Calculated properties

Task: estimate the r²SCAN result for BaIn₆O₁₂Sr₂ (P6̄).
Answer: mean Bader basin volume (Ba) 22.6 Å³, mean Bader basin volume (Sr) 15.2 Å³, mean Bader basin volume (In) 12.0 Å³ and mean Bader basin volume (O) 13.5 Å³

Q: What does r²SCAN give for Sc4IrGa3 (Pmm2)?
A: The mean Bader basin volume (Sc) is 12.0 Å³, the mean Bader basin volume (Ir) is 28.9 Å³ and the mean Bader basin volume (Ga) is 25.1 Å³.

Task: estimate the r²SCAN result for CaAgIn (Imm2).
Answer: mean Bader basin volume (Ca) 15.4 Å³, mean Bader basin volume (Ag) 28.7 Å³ and mean Bader basin volume (In) 30.7 Å³

Task: estimate the r²SCAN result for GaMnPdPt (I4̄m2).
Answer: mean Bader basin volume (Mn) 10.3 Å³, mean Bader basin volume (Pd) 16.6 Å³, mean Bader basin volume (Pt) 20.1 Å³ and mean Bader basin volume (Ga) 11.8 Å³